H at an interstitial site in low-density amorphous InGaZnO4, ρ = 5.24 g cm⁻³, N = 168 atoms, sample 2, EF − E_CBM = 0, with respect to ½H2 by DFT (r2SCAN) (remark: a learned potential made the glass; not checked against measurements) => formation energy at the most stable site (charge +1) -0.96 eV, formation energy at the most stable site (charge -1, counting only the hydride at -1) 0.81 eV
Sc-doped layered hexagonal GaN (50% of cation sites, layers held flat), wz (0001) in-plane lattice, ε∥ = -3%, 1 SQS, Ga24Sc24N48 by r2SCAN+rVV10 (remark: the same calculation in HSE06 missed its lab check) => calculated band gap (counting any defect levels) 2.06 eV